First-principles data

r²SCAN+D3(BJ) run on monoclinic HfPt2Se4Te2 (Cm), (001)-plane biaxial strain: -1% finished: unit-cell edge length a = 18.90 angstrom, lattice parameter b = 3.766 angstrom, unit-cell parameter c = 6.116 angstrom, crystallographic density Dx = 8.696 g/cm3, mean nearest-neighbor separation = 2.574 angstrom, shortest Te–neighbor distance in the first coordination shell = 2.620 angstrom